Calculated properties

We ran HSE06 on r2SCAN+rVV10 geometries on charge-compensated La-doped tetragonal ZrO2 (P42/nmc) with La on 6.25% of cation sites and vacancies on 1.56% of O sites (coherent with the (111) plane of the polar phase at -1% biaxial strain, in its own most stable orientation, one SQS supercell (Zr30La2O63)) (remark: not checked against measurements) and found that its highest occupied electronic level measured from that of the polar Pca2_1 film, with energies lined up at the anions is -0.03 eV and its lowest unoccupied level relative to that of the polar Pca21 film, aligned at the anions is 0.55 eV.